DFT results

orthorhombic Fe3Co4Ni5 [Pmm2], +1.5% equibiaxial strain in (001) by EAM (force field) => cell volume per atom 11.2 Å³/atom
triclinic C5H9I4Hg2NO2 [P1] by r2SCAN+rVV10 (remark: doubtful: it includes the strain energy of another functional's geometry) => ΔEf -0.45 eV per atom
cubic Ag3AsSe4 [P-43m] by HSE03 => computed band gap 0.00 eV
zeta-Fe2N-type CV2 by r2SCAN+rVV10 => DOS within ~0.4 eV of EF 0.584 states/eV per atom